Computed values

LAK on r²SCAN geometries gives an O atom (bonded to 1 Ga and 2 Zn; 1.80 Å from the defect) at interstitial H (charge -1; as a hydroxyl; nearest metals Zn at 2.1 Å, Ga at 2.4 Å, In at 2.5 Å, Zn at 2.6 Å and Zn at 2.7 Å) in amorphous InGaZnO4 (remark: such values missed their lab check; a learned potential made the glass; metals trap two of the electrons, and in HSE06 such forms are almost never as stable as charge +1; includes a lasting rearrangement of the glass) a ¹⁷O QCC (C_Q) of 4.75 MHz.